First-principles data

| Formula | Space group | Case | Functional | Remark | Result |
|---|---|---|---|---|---|
| splitting of surface-bound C2H2 into 2 surface-bound CH fragments on rhodium(111) with a pre-existing nitrogen coverage of 4.0 atoms per nm² | - | lateral cell area: 1.01 nm² | r2SCAN+rVV10//rev-vdW-DF2 | the same calculation in rev-vdW-DF2 missed its lab check on clean surfaces' barriers; the saddle has no imaginary mode on a rigid slab; any barrier to entering the layer is left out; DFT didn't follow the whole path; the slab's lower magnetic state isn't used | transition-state level on the energy profile, with the gas-phase reactant as zero -2.19 eV |
| amorphous Al2O3 film surface with an areal OH density of 7.2/nm² | - | MoCl5 adsorbed on a full inhibitor layer of butyltrihydroxysilane (bound by Si(nBu)(OH)3 + OH* → SiC4H11O3* + H2O; 3.6 per nm²), less one molecule per cell,, slab cell with a surface area of 1.11 nm² | r2SCAN+rVV10 | one patch of a glass that a learned potential made; the reference layer relaxed to a lower form; the slab has a lower form | closest approach of the molecule's Cl to any surface H atom 2.14 Å; d(Mo_mol···O_inh), shortest 2.31 Å; height of the precursor's Mo relative to the undisturbed layer's topmost non-H atom -3.0 Å; Bader charge of the adsorbate -0.08 e |
| uncovered β-Si3N4(0001) | - | reaction Hf(NMe2)4 → Hf(NMe2)3* + NMe2* (dissociative adsorption), lateral cell area of 1.50 nm² | HSE06-D3(BJ)//r2SCAN+rVV10 | r2SCAN+rVV10 missed its lab check on barriers; a higher saddle may lie on the way; the saddle may be that of another motion | barrier height referenced to the adsorbed state 0.92 eV; E_TS relative to separated reactants -5.72 eV |
| gaseous CoHF | - | name: fluorohydridocobalt | PBE0-D3(BJ)//ωB97X-D3(BJ) | not checked against measurements | first vertical ionization energy 11.02 eV; adiabatic ionization potential 10.45 eV; electron affinity (vertical) 1.50 eV; AEA 1.54 eV; anion vertical electron detachment energy (VEDE) 1.61 eV |
| H2* → 2 H* on Br-precovered Mo(110) (3.6 Br/nm²) | - | lateral cell area: 1.12 nm² | optB88-vdW//rev-vdW-DF2 | the same calculation in rev-vdW-DF2 missed its lab check on clean surfaces' barriers | activation barrier relative to the adsorbed reactant 0.11 eV; transition-state energy relative to the separately adsorbed products 1.05 eV; transition-state level on the energy profile, with the gas-phase reactant as zero -0.22 eV; change in transition-state energy from the clean surface, with both energies relative to the gas 0.05 eV |
| amorphous SiO2 with 4.1 OH per nm² | - | Al atom (bonded to 4 O of the surface) of the adsorbed product of the step O-H* + (O)2AlCl* → (O)3Al* + HCl (earlier: AlCl3 monomer binds at O-H and loses Cl as HCl, then the grafted group loses Cl as HCl to another O-H), coverage 0.69 per nm² | HSE06 ΔSCF on r2SCAN+rVV10 geometries | its lab check passed, but had no case like this; one small patch, and a learned potential made the glass; the surface is metastable, as it has a lower form; its calibration, in a metal, may not carry over; the product may have lower forms | E_B(Al 2p3/2) (adsorbate-free surface E_vac = 0, calibrated to one experimental line) 81.19 eV |
| InGaZnO4 (amorphous, low density, 5.53 g/cm³) | - | Zn atom (bonded to 5 O at 1.99 to 2.37 Å), pristine, quenched model 8 | DFT (r2SCAN) | such values missed their lab check; a learned potential made the glass; the sign means little, as η is near 1 | ⁶⁷Zn quadrupolar coupling constant C_Q -14.7 MHz; quadrupolar asymmetry parameter η_Q 0.99 |
| added K atom in a-In2O3 | - | +1 charge state, Fermi level at the middle of the gap, averaged over supercells using the most stable site in each | DFT (r2SCAN) | not checked against measurements; a learned potential made the glass | solution energy with respect to elemental bulk K -1.59 eV; solution energy relative to a free potassium atom -2.43 eV |
| amorphous Ta2O5 film surface with an areal OH density of 4.7/nm² | - | reaction [C5H7O2]* + HfCl4 → Cl* + [C5H7O2]HfCl3* at a full inhibitor layer of acetylacetone (enol) (bound by Hacac + OH* → C5H7O2* + H2O; 3.1 per nm²), less one molecule per cell,, slab cell with a surface area of 1.27 nm² | optB88-vdW//r2SCAN+rVV10 | not checked against measurements; one patch of a glass that a learned potential made; the slab has a lower form | ΔE, separated reactants → adsorbed products -0.87 eV |
| 2H-molybdenum(IV) selenide | - | interstitial carbon atom | r2SCAN+rVV10 | - | Bader charge of the C atom in charge state 0 -1.05 e; Bader charge of the C atom in charge state -1 -1.08 e |
| amorphous In-Ga oxide (In:Ga = 3:1) | - | O atom (neighbours In at 2.05 Å (which has 4 O), In at 2.11 Å (6 O), In at 2.13 Å (4 O); 2.97 Å from the defect) at an O vacancy holding one H (charge -1; as H on metal; the missing O was bonded to 2 In and 1 Ga; nearest metals In at 2.0 Å, In at 2.0 Å, In at 3.4 Å, In at 3.4 Å and In at 3.5 Å) | DFT (r2SCAN) | not checked against measurements; a learned potential made the glass; metals trap two of the electrons, and in HSE06 such forms are almost never as stable as charge +1; without the cell's charged background, about 0.2 eV higher per unit of positive charge; with the core hole its sign may differ | O 1s binding energy shift in the initial-state approximation, relative to the O mean in the pristine film -0.55 eV; initial-state chemical shift of the O 1s XPS binding energy from the same atom's defect-free value -0.71 eV |
| LuIr2 | Fd-3m | r2SCAN structure | HSE06 + Boltzmann transport with a constant relaxation time | the same calculation in r2SCAN missed its lab check on Hall coefficients for a constant mean free path; the mean Hall coefficient's sign depends on the scattering that is assumed | weak-field ordinary Hall coefficient at 295 K -2.77 ×10⁻¹⁰ m³/C |
| SiH4(ads) → SiH3(ads) + H(ads) on C54 TiSi2(111) (Si termination, CH3CH(CH3)O precoverage 4.4 nm⁻²) | - | lateral cell area: 1.36 nm² | harmonic transition-state theory on rev-vdW-DF2 | this method missed its lab check on clean surfaces' barriers; the surface itself rearranges; the layer rearranges into a lower form than its reference; an adsorbed state may be short-lived; it may split as it lands; the layer has a lower arrangement that the search missed; counts from the reactant's rearranged layer; the top may be too high, as its layer is in a higher form than the reactant's; the search may have missed a lower arrangement of the layer | log10 k_f(200 °C) in s⁻¹ 3.4; log10 k_f(300 °C) in s⁻¹ 4.5; log10 k_f(400 °C) in s⁻¹ 5.2 |
| reaction of the SiO2 model cluster SiF3-OSiH3 with two molecules of HF in water that breaks the Si–O bond | - | 3 extra explicit H2O, [preassociated etchant] = 1 M, associative mechanism | PBE0-D3(BJ)/SMD//B3LYP-D4 | this method missed its lab check | product-complex free energy at 25 °C, referenced to the free reactants 3.9 kJ mol⁻¹ |
| NH3_ad + Cl_ad → NH2_ad + HCl_ad on HfSi(210) (Si-terminated, b < c < a) | - | - | rev-vdW-DF2 | freeing the products takes more than this barrier; a reactant or product has no intact minimum | r(N···H) of the scissile bond in the transition structure 2.87 Å; d_TS(H-Cl), forming bond 1.33 Å; magnitude of the imaginary frequency at the transition state in the rigid-slab approximation 186 cm^-1; net adsorbate charge at the transition state from Bader analysis -0.63 e; zero-point energy contribution to the forward activation barrier -0.21 eV |
| SiCl2 on p(2×2)-O/Ru(0001), 0.25 ML O in hcp hollows | - | molecularly adsorbed at 0.99 per nm² | vdW-DF2 | not checked against measurements; a bond of the surface opens | electronic adsorption energy ΔE_ads, exothermic negative -2.29 eV |
| monoclinic hafnium(IV) oxide | P2_1/c, No. 14 | manganese substitutional on hafnium, charge +2, spin 5/2, about C1 symmetry, nucleus: Hf with 7 O at 2.02 to 2.29 Å, 3.89 Å from the atom with the most spin | DD-PBE0 on HSE06 geometries | hardly checked against measurements for such a metal; the isotropic part lacks core polarization | ¹⁷⁷Hf isotropic hyperfine parameter a_iso -5.24 MHz; ¹⁷⁷Hf anisotropic hyperfine parameter b (A∥ = a + 2b) 0.17 MHz |
| dissociation of adsorbed TaCl5 into TaCl4* and Cl* on Al-terminated Al3Ta(110) | - | - | rev-vdW-DF2 | this method puts whole depositions too far uphill; the program warned about an electronic state | reaction energy at infinite separation of the adsorbed species -0.96 eV |
| Cu-precovered (21.9 nm⁻²), Al-terminated θ-CuAl2(001) with adsorbed AlH(CH3) | - | lateral cell area: 1.46 nm² | rev-vdW-DF2 | the surface itself rearranges; a bond is so stretched that an adsorbate may be little more than its pieces; the layer rearranges into a lower form than its reference; an adsorbed state may be short-lived; the layer has a lower arrangement that the search missed; the layer is metastable | nearest surface Cu distance from adsorbate Al 2.52 Å; nearest surface Cu distance from adsorbate H 1.69 Å; adsorbate Al–C bond length 1.97 Å; adsorbate C–H bond length 1.10 Å |
| polar orthorhombic (Pca21) HfO2 with Al on 6.25% of the cation sites and V on 6.25% of the cation sites | - | stress-free, one quasi-random Hf28Al2V2O64 cell | hybrid DFT (HSE06) | not checked against measurements; the polar phase is strongly distorted | one third of the trace of the optical dielectric tensor 4.45 |
| cristobalite-like GeSe2 | I-42d | interstitial B, with the pure elements as reservoirs | hybrid DFT (HSE06) | a lower state may be missing; the guest may have taken a host atom's site; not checked against measurements | defect formation energy ΔH_D,q (q = +2, E_F = E_V) 0.30 eV; defect formation energy ΔH_D,q (q = +1, E_F = E_V) 0.78 eV |
| La-doped layered hexagonal Al0.67Sc0.33N (8.33% of cation sites, layers held flat) | - | epitaxial constraint: wurtzite-phase (0001), biaxial strain +3%, single quasirandom configuration, Al28Sc16La4N48 | r2SCAN+rVV10 | not checked against measurements | film energy relative to the wurtzite-type film 147.3 meV per formula unit |
| F-43m 3C-SiC with Te impurities filling 3.12% of the Si sites (N_Te = 1.5×10²¹ cm⁻³) | - | periodically repeated neutral impurity with -43m point symmetry, at the pure host's r2SCAN lattice constants | DFT (r2SCAN) | the same calculation in HSE06 missed its lab check; another form is close in energy, and other methods may prefer it | [m_opt(SOC) − m_opt(no SOC)]/m_opt(no SOC) for the rigid-band pristine host with the same number of electrons 0.0 % |
| beta-gallium sesquioxide | - | arsenic substitutional on oxygen, charge -1, on the O site with 3 Ga at 1.84 to 1.94 Å, atom: As with 5 Ga at 2.25 to 2.73 Å and 4 O at 2.82 to 2.85 Å, part of the defect | PBEsol ΔSCF on r2SCAN geometries | such values missed their lab check | As 3d core-level shift with respect to As_Ga in the +2 charge state -6.13 eV |
| Ti(HN(CH3)2)(N(CH3)2)2(NH2)Cp adsorbed on N/Ti-terminated TiN(100) | - | - | optB88-vdW//rev-vdW-DF2 | the same calculation in rev-vdW-DF2 missed its lab check | formation energy referenced to solid Ti and gas-phase CH4, NH3 and H2 7.15 eV |
| aqueous-phase scission of the silicon–oxygen bond in Si(OH)2F-OSi(OH)3 (a molecular model for SiO2) by the H2F3⁻ ion | - | 3 additional explicit water molecules, 1 M etchant, associative mechanism | ωB97M-V/SMD//B3LYP-D4 | this method missed its lab check | product-complex free energy at 25 °C, referenced to the free reactants -16.4 kJ mol⁻¹ |
| polar orthorhombic (Pca21) HfO2 with Ca on 6.25% of the cation sites and compensating vacancies on 3.12% of the O sites | - | (001) film at 0% biaxial strain, one quasi-random Hf30Ca2O62 cell | r2SCAN+rVV10 | - | mean Bader charge on Ca atoms 1.58 e; mean Bader charge on Hf atoms 2.72 e; mean Bader charge on O atoms -1.37 e |
| reaction Ti(CH3CH(CH3)O)4(g) + 1/2 [AlCl3]2(g) + 7/2 H2(g) → TiAl(s) + 4 CH3CH(CH3)OH(g) + 3 HCl(g) | - | - | ωB97M-V with measured sublimation enthalpies and rev-vdW-DF2's formation energy of the solid | this method missed its lab check | change in enthalpy on reaction, ΔH, at 298 K 6.56 eV |
| amorphous GaZnO_x (Ga/Zn = 1/5) | - | O atom (bonded to 1 Ga and 3 Zn; 2.89 Å from the defect) at an O vacancy holding one H (charge -1; as H on metal; the missing O was bonded to 4 Zn; nearest metals Zn at 1.7 Å, Zn at 2.1 Å, Zn at 2.2 Å, Zn at 2.7 Å and Ga at 3.1 Å) | DFT (r2SCAN) | not checked against measurements; a learned potential made the glass; it may ionize in a larger cell; metals trap two of the electrons, and in HSE06 such forms are almost never as stable as charge +1; without the cell's charged background, about 0.2 eV higher per unit of positive charge; with the core hole its sign may differ | O 1s binding energy shift in the initial-state approximation, relative to the O mean in the pristine film 0.37 eV; initial-state chemical shift of the O 1s XPS binding energy from the same atom's defect-free value -0.08 eV |
| tetragonal SrTiO3 | I4/mcm | W on Ti's site, charge +2, atom: Ti with 6 O at 1.93 to 1.98 Å, 5.5 Å from the defect | r2SCAN ΔSCF | such values missed their lab check, which had only other elements | Ti 2p core-level shift (CLS) referenced to the ideal bulk crystal 0.06 eV; Ti 2p initial-state CLS vs. defect-free bulk 0.04 eV; core-hole screening component of the titanium 2p XPS chemical shift vs. the defect-free crystal 0.02 eV |
| gas-phase dissociative electron attachment e⁻ + Si(iPr)F2 → Si(iPr)F + F⁻ | - | - | ωB97M-V//ωB97X-D3(BJ) | not checked against measurements | thermochemical threshold E_th(0 K) 1.74 eV |
| Si (elemental silicon) | - | zinc–copper defect pair (Zn_Si–Cu_i), charge -1, atom: Cu with 1 Zn at 2.30 Å and 9 Si at 2.51 to 2.89 Å, part of the defect | PBEsol ΔSCF on r2SCAN geometries | such values missed their lab check, which had only other elements; one k-point can split like atoms by about 0.3 eV | Cu 2p binding energy minus that of interstitial copper in charge state +1 -1.03 eV |